{"compound": "InP", "space_group": "F-43m", "system": "cleavage on the (110) plane, cut between atomic planes 2.09 Å apart, with In and P outermost on both sides", "method": "r2SCAN", "traction (at a rigid opening of 1.05 Å) [GPa]": 12.2, "traction (at a rigid opening of 1.4 Å) [GPa]": 8.79, "traction (at a rigid opening of 1.9 Å) [GPa]": 4.72, "traction (at a rigid opening of 2.6 Å) [GPa]": 1.75, "traction (at a rigid opening of 3.6 Å) [GPa]": 0.38}
{"compound": "Ru monomer on Cu(111) with a quarter of the first-layer atoms replaced by Zr", "method": "r2SCAN+rVV10", "remark": "this method missed its lab check on metal adatoms; the added element's arrangement is assumed; one such structure, met by chance", "adsorption energy from the free atom, once it has entered or rearranged the surface [eV]": -5.349}
{"compound": "pristine Ru(0001)", "system": "C atom (bonded to H, 2 C and Ru; one of 3 alike) of intact adsorbed (2,4-dimethylpentadienyl)(ethylcyclopentadienyl)ruthenium, surface coverage 0.99 nm⁻²", "method": "r2SCAN+rVV10", "remark": "partly dissociated, with a bond stretched by over 18%", "bond length C-H [Å]": 1.09, "shortest bond length C-C [Å]": 1.42, "longest bond length C-C [Å]": 1.43, "bond length C-Ru [Å]": 2.17, "height above the adsorbate-free surface's top heavy atom [Å]": 3.6}
{"compound": "the aqueous equilibrium [Au(H2O)4]³⁺ + Cl⁻ ⇌ [AuCl(H2O)3]²⁺ + H2O", "method": "ωB97M-V/SMD//B3LYP-D4 with 12 explicit outer waters", "remark": "this method missed its lab check; the method's mean absolute error on like measurements is 1.8 log units", "log10 of the binding constant at 25 °C": 8.4, "standard Gibbs energy of reaction at 25 °C [kJ/mol]": -47.8}
{"compound": "Si0.5Ge0.5(100)-(2×1), with one H on each dimer atom", "system": "inhibitor layer of (dimethylamino)trimethylsilane (bound by SiMe3(NMe2) + H* → SiC3H9* + C2H7N), 1.22 nm² cell", "method": "HSE06-D3(BJ)//r2SCAN+rVV10", "remark": "r2SCAN+rVV10 missed its lab check on layers' densities and losses; this layer may not form", "saturation coverage (until sites run out or further molecules gain over 0.5 eV less than the first) [molecules per nm²]": 2.4}
{"compound": "C1 W1", "space_group": "P-6m2", "system": "vacancy-assisted Si migration, on the C sublattice, in a pair with one C vacancy", "method": "optB86b-vdW on r2SCAN geometries", "remark": "the same calculation in r2SCAN missed its lab check", "activation energy of diffusion at a fixed vacancy concentration [eV]": 3.15}
{"compound": "surface formed by adsorbing HF on bare AlN(10-10) at an areal density of 9.7 nm⁻²", "system": "0.93 nm² slab cell", "method": "r2SCAN+rVV10", "remark": "a rebuilt layer, which a real surface needn't reach; from a provisional projection", "mean ICOHP of the intact back bonds to Al before the modification (surface N bonded to 1 H of the added atoms) [eV]": -6.53, "mean ICOHP of the intact back bonds to Al after the modification (surface N bonded to 1 H of the added atoms) [eV]": -5.59}
{"compound": "gas-phase abstraction Ru(CH2CHCHCH2)(PhEt) + H → Ru(cyclo[C(CH2CH2)CHCHCHCHCH])(CH2CHCHCH2) + H2", "system": "PhEt: ethylbenzene", "method": "transition-state theory with Eckart tunneling on ωB97M-V//ωB97X-D3(BJ)", "remark": "not checked against measurements", "log10 of the rate constant in cm³ molecule⁻¹ s⁻¹ (100 °C, high-pressure limit)": -16.5, "log10 of the rate constant in cm³ molecule⁻¹ s⁻¹ (200 °C, high-pressure limit)": -15.4, "log10 of the rate constant in cm³ molecule⁻¹ s⁻¹ (300 °C, high-pressure limit)": -14.7, "log10 of the rate constant in cm³ molecule⁻¹ s⁻¹ (400 °C, high-pressure limit)": -14.1}
{"compound": "HfO2 on Si(001)", "system": "O atom (bonded to 3 Hf at 2.06 to 2.15 Å; 3.7 Å from the defect's centre; 2.6 Å into the amorphous HfO2 from the interface) at an O vacancy (charge 0; 4.2 Å into the amorphous HfO2 from the interface) in a stack", "method": "r2SCAN ΔSCF on HSE06 geometries", "remark": "atoms' shifts narrowly missed their lab check; one small model of the interface", "core-level O 1s binding-energy shift (relative to the same atom without the defect) [eV]": -0.10}
{"compound": "O(2×1)/Mo(110) with threefold-hollow adsorption at θ_O = 0.5", "system": "F atom (bonded to H, and to Mo of the surface; donating an H bond to O) of intact adsorbed HF, surface coverage 0.89 nm⁻²", "method": "PBEsol ΔSCF on r2SCAN+rVV10 geometries", "remark": "its lab check passed, but had no case like this; at best metastable, as a reacted form is lower", "core-level F 1s binding energy (from the Fermi level, calibrated to one measured line) [eV]": 685.97}
{"compound": "glassy InGaZnO4", "system": "O atom (bonded to 1 In, 2 Ga and 1 Zn; 2.88 Å from the defect) at an O vacancy holding one H (charge +1; as H on metal; the missing O was bonded to 2 In, 1 Ga and 1 Zn; nearest metals In at 2.0 Å, Zn at 2.1 Å, Ga at 2.2 Å, In at 2.8 Å and Zn at 3.2 Å)", "method": "HSE06 on r2SCAN geometries", "remark": "such values missed their lab check; a learned potential made the glass", "quadrupole coupling C_Q of ¹⁷O [MHz]": -2.84}
{"compound": "self-trapped-hole peroxide state (q = +2) in a-In-Ga-Zn-O with In:Ga:Zn = 3:1:1", "system": "within a few Å of a VBM O site, initial bond lengths: O–Zn 1.96 Å, O–In 1.99 and 2.23 Å", "method": "HSE06 (relaxed in HSE06)", "remark": "a learned potential made the glass; not checked against measurements, and a related check on crystals missed; one site in one model", "effective correlation energy U [eV]": -0.77}
{"compound": "atomic O adsorbed on hydroxylated monoclinic HfO2(001), with 7.6 bridging OH per nm²", "system": "coverage 0.95 per nm²", "method": "HSE06-D3//r2SCAN+rVV10", "remark": "not checked against measurements", "adsorption energy (negative if bound) [eV]": -2.15, "adsorption energy (against half a free O2 molecule) [eV]": 0.57}
{"compound": "N1 Ti1", "space_group": "Fm-3m", "system": "randomly distributed C_N substitutional defects, concentration 12% on the nitrogen sublattice, 5.8 per 100 sites overall", "method": "LDA on PBEsol geometries", "density of states at the Fermi level [states/(eV atom)]": 0.38}
{"compound": "[010]-tilt symmetric (203) grain boundary in WSi2 (C11b structure)", "method": "r2SCAN", "remark": "not checked against measurements; a lower structure may exist", "grain boundary energy [J/m²]": 2.133, "excess volume per area [Å]": 0.28}
{"compound": "pristine anatase TiO2(101)", "system": "ordered monolayer of the amine C4H11N (R-NH2 → RNH2*, R = butyl), coverage 3.45 molecules nm⁻², 2 per surface cell", "method": "rev-vdW-DF2", "remark": "not checked against measurements", "reaction energy per molecule (from the uncoated surface and the gas, negative if favourable) [eV]": -1.46, "reaction energy per area (from the uncoated surface and the gas, negative if favourable) [eV/nm²]": -5.0}
{"compound": "H-terminated Si(001)-(2×1) with rebonded SB steps", "system": "reaction PH3(g) + H* → PH2* + H2(g) (exchange with a surface group; the two bonds swap partners) at a surface Si atom that is rebonded to a step, in-plane supercell area 4.73 nm²", "method": "ωB97M-V//r2SCAN+rVV10 with a CCSD(T) cluster correction", "remark": "not checked against measurements", "adsorption energy before reaction (negative if bound) [eV]": -0.32, "reaction energy (from the separated reactants to the separated products) [eV]": -0.23, "reaction energy (from the separated reactants to the adsorbed products, before desorption) [eV]": -0.30, "desorption energy of the gaseous product [eV]": 0.08}
{"compound": "amorphous ternary oxide containing indium and gallium in a mole ratio of 1 to 1", "system": "O vacancy (charge +1; the missing O was bonded to 1 In and 2 Ga; nearest metals Ga at 1.7 Å, Ga at 1.8 Å, In at 2.5 Å, In at 3.5 Å and In at 3.8 Å)", "method": "LAK on r2SCAN geometries", "remark": "not checked against measurements; a learned potential made the glass; this form is never the stable one in HSE06", "standard deviation of the whole ESR pattern from In, Ga and H hyperfine splittings [mT]": 59.8, "standard deviation of the whole ESR pattern from In, Ga and H hyperfine splittings (without the nucleus that adds most) [mT]": 25.6, "participation ratio of the spin (as a share of a cell of about 180 atoms)": 0.044}
{"compound": "zinc-blende BN", "system": "Ru-on-B substitution (Ru_B), +1 charge state, 1 × 10²⁰ defects per cm³, excluding phonon scattering by free carriers", "method": "PBEsol (partly with r2SCAN force constants) + T-matrix and Boltzmann transport", "remark": "the same calculation in r2SCAN missed its lab check on dopants that give free carriers; the defect's scattering is probably a little low; from a small supercell, whose images affect the defect strongly", "mean phonon-defect scattering rate (3 THz) [ns⁻¹]": 3.9, "mean phonon-defect scattering rate (4 THz) [ns⁻¹]": 58, "mean phonon-defect scattering rate (6 THz) [ns⁻¹]": 120, "mean phonon-defect scattering rate (8 THz) [ns⁻¹]": 45, "mean phonon-defect scattering rate (12 THz) [ns⁻¹]": 54, "mean phonon-defect scattering rate (16 THz) [ns⁻¹]": 97}
{"compound": "native oxide of tungsten, modeled as amorphous WO3 with 4.1 OH per nm²", "system": "reaction [C4H9S]* + MoO2Cl2 → Cl* + [C4H9S]MoO2Cl at a full inhibitor layer of butanethiol (bound by BuSH + OH* → C4H9S* + H2O; 4.1 per nm²), less one molecule per cell,, 10 Pa gas pressure, 1.46 nm² cell", "method": "transition-state theory on optB88-vdW//r2SCAN+rVV10", "remark": "not checked against measurements; from a constrained structure, not a true saddle; in the adsorbed product the ligand only bridges to the surface; one patch of a glass that a learned potential made; other bonds change too; with estimated vibrations", "log10 of the reverse rate constant in s⁻¹ (400 °C)": 10.3}
{"compound": "O at the (10-11)[1-210] symmetric tilt grain boundary in hcp Ti", "system": "most stable site, one solute atom per 0.78 nm²", "method": "r2SCAN", "shortest O-Ti distance from the solute [Å]": 2.05, "Voronoi volume of the O solute [Å³]": 8.9}
{"compound": "Ga1 P1", "space_group": "F-43m", "system": "tensile loading in the [111] direction, uniaxial stress state", "method": "RPBE", "true tensile stress (at 1% tensile strain) [GPa]": 1.42, "true tensile stress (at 2.5% tensile strain) [GPa]": 3.47, "true tensile stress (at 5% tensile strain) [GPa]": 6.58, "true tensile stress (at 7.5% tensile strain) [GPa]": 9.18, "true tensile stress (at 10% tensile strain) [GPa]": 11.1, "true tensile stress (at 12.5% tensile strain) [GPa]": 12.3}
{"compound": "B2 IrAl", "space_group": "Pm-3m", "method": "r2SCAN with spin–orbit coupling", "remark": "not checked against measurements", "electron-phonon coupling constant λ": 0.0975, "transport electron-phonon coupling constant λ_tr": 0.0712, "logarithmic average phonon energy ω_log [meV]": 16.2}
{"compound": "the gas-phase dissociative electron attachment e⁻ + TaCl4(OSiMe3) → TaCl3(OSiMe3) + Cl⁻", "method": "ωB97M-V//ωB97X-D3(BJ)", "remark": "not checked against measurements", "thermochemical threshold energy at 0 K [eV]": 0.32}
{"compound": "gas-phase dissociation Rh(acac)(C4H6) → Rh(C4H6) + acac", "system": "acac: acetylacetonato, ligand: butadiene", "method": "B2GP-PLYP-D3(BJ)//ωB97X-D3(BJ)", "remark": "not checked against measurements", "bond dissociation energy at 0 K [eV]": 4.69}
{"compound": "polar orthorhombic (Pca21) Hf0.5Zr0.5O2 with Sc on 6.25% of the cation sites and compensating vacancies on 1.56% of the O sites", "system": "(111) film at -2% biaxial strain, one quasi-random Hf15Zr15Sc2O63 cell", "method": "HSE06 on r2SCAN+rVV10 geometries", "remark": "not checked against measurements", "calculated band gap (counting any defect levels) [eV]": 5.01}
{"compound": "α-cristobalite SiO2(101) with 4.9 single silanols per nm²", "system": "etch step (*O)3Si(OH) + HCOOH(g) → (*O)2Si(OCHO)(OH) + *OH (HCOOH breaking the Si-O back bond), 1.63 nm² cell", "method": "transition-state theory on rev-vdW-DF2//r2SCAN+rVV10", "remark": "r2SCAN+rVV10 missed its lab check on barriers", "log10 of the rate of crossing the barrier in s⁻¹ (from the gas at 1 Torr, per free site, 250 °C)": -7.9, "log10 of the rate of crossing the barrier in s⁻¹ (from the gas at 1 Torr, per free site, 600 °C)": -4.5, "log10 of the rate constant of crossing the barrier in s⁻¹ (from the adsorbed state, 25 °C)": -14.5, "log10 of the rate constant of crossing the barrier in s⁻¹ (from the adsorbed state, 250 °C)": -3.2, "log10 of the rate constant of crossing the barrier in s⁻¹ (from the adsorbed state, 600 °C)": 2.9}
{"compound": "cubic Sc2O3", "space_group": "Ia-3", "system": "Mg-on-Sc substitution (Mg_Sc), substitutional on Wyckoff letter d (multiplicity 24), surrounded by 6 oxygen atoms averaging 2.12 Å away", "method": "r2SCAN", "Bader charge of the Mg atom (defect charge +1) [e]": 1.76, "Bader charge of the Mg atom (defect charge -1) [e]": 1.76}
{"compound": "amorphous Si3N4 with 4.3 NH2 and 4.3 NH per nm²", "system": "F atom (bonded to Si of the surface; the lower in binding energy of 2 such) of reacted F2 (split into 2 × F (on Si)), coverage 0.86 per nm²", "method": "HSE06 ΔSCF on r2SCAN+rVV10 geometries", "remark": "not checked against measurements; one small patch, and a learned potential made the glass; the surface is metastable, as it has a lower form; other products may be lower", "core-level F 1s binding-energy shift (relative to F bonded to F in gaseous F2) [eV]": -7.20}
{"compound": "water-induced Si–Ge bond scission in aqueous SiH(GeH3)(OH)-GeH3 (a molecular model of SiGe)", "system": "+3 explicit H2O, pure H2O, direct, no adduct", "method": "LC-ωPBE-D3(BJ)/SMD//B3LYP-D4", "remark": "this method missed its lab check; ωB97M-V's barriers for Ge and SiGe are far above those from measured etch rates", "Gibbs energy barrier at 25 °C (largest rise from the reactants or any minimum reached first) [kJ/mol]": 98.1, "log10 of the Eyring rate per bond in s⁻¹ (25 °C, in pure water)": -4.4}
{"compound": "am-Al2O3 with a surface OH concentration of 7.2 per nm²", "system": "surface Al atom (bonded to 5 O, and to Cl of the adsorbate; 2.0 Å below the adsorbate-free surface's top heavy atom) beside intact adsorbed HfCl4, surface coverage 0.90 nm⁻²", "method": "r2SCAN ΔSCF on r2SCAN+rVV10 geometries", "remark": "its lab check passed, but had no case like this; one small patch, and a learned potential made the glass; the surface is metastable, as it has a lower form; its calibration, in a metal, may not carry over; a bond of the surface opens", "core-level Al 2p3/2 binding energy (from the vacuum level of the adsorbate-free surface, calibrated to one measured line) [eV]": 79.78}
{"compound": "amorphous ternary oxide containing indium and zinc in a mole ratio of 1 to 5", "system": "O atom (bonded to 1 In and 3 Zn at 1.96 to 2.13 Å) (the higher in coupling of 2 such), no defects, quench #2", "method": "LAK on r2SCAN geometries", "remark": "such values missed their lab check; a learned potential made the glass", "quadrupole coupling C_Q of ¹⁷O [MHz]": 1.74}